PBE+rVV10L gives orthorhombic VWSi$_{4}$ (Cmmm, orthorhombic) (remark: doubtful: it includes the strain energy of another functional's geometry) a formation energy of -0.42 eV per atom.
rVV10 gives a 2D form of monoclinic Hf$_{3}$S$_{5}$Se (Cm, monoclinic) (1L) (remark: doubtful: it includes the strain energy of another functional's geometry) a formation energy of -1.54 eV per atom.